First-principles data

Mg at the Σ19 symmetric tilt GB in fcc Cu with boundary plane (331) and tilt axis [1-10] (solute concentration per unit boundary area: 0.9 nm⁻²) was studied in PBEsol (remark: the same calculation in r2SCAN missed its lab check), where its segregation energy at the most stable site, relative to the most stable site in bulk Cu (negative = bound) equals -0.37 eV.